WSe2, Se knock-on, 2H polytype, 3 W bonds, 150-atom cell, 0 K, lattice relaxed with r2SCAN+rVV10, recoil direction [0.8 -1 0.2 -0.14], 60° from a bond, straight path passing 1.5 Å from the Se atom 3.0 Å ahead by r²SCAN molecular dynamics (remark: may be off, as a trajectory didn't conserve energy well) => maximum PKA displacement at a recoil energy of 15.7 eV 5.12 Å